## Au<sub>10</sub>SbAs in No. 155
PBE results
remark: doubtful: it includes the strain energy of another functional's geometry
energy of mixing from Au5Sb and Au5As in the R32 structure: 0.337 meV/atom